At the r2SCAN level, O migration by the interstitial mechanism in CoAl (Pm-3m) (at the highest saddle for diffusion in three dimensions, O next to 2 Al and 4 Co) (remark: run without spin, though r2SCAN would give the crystal moments) shows a shortest O-Al distance of 1.73 Å, a shortest O-Co distance of 2.01 Å, a distance of O from the nearest ideal Al site of 1.41 Å and a length of O's hop of 1.99 Å. According to r2SCAN, the Ti-O pair (Ti on Al's site and interstitial O) in Al (Fm-3m) (108-site supercell, 4.33 Å apart, sharing 1 host neighbour, O beside 4 Al) has a shortest O-Al distance of 1.87 Å.